Simulation summary

## monoclinic Ni3Al5 (space group C2/m, No. 12), +1.5% biaxial strain parallel to (001)
GGA-PBEsol results
density of states within about 0.2 eV of the Fermi level: 0.326 states/eV per atom
energy relative to the unstrained cell: 2.869 meV/atom
mean in-plane stress, positive in tension: 2.378 GPa

## cubic MgZrIrCo (space group P-43m, No. 215)
r²SCAN results
remark: doubtful
energy relative to the F-43m order: -16.20 meV/atom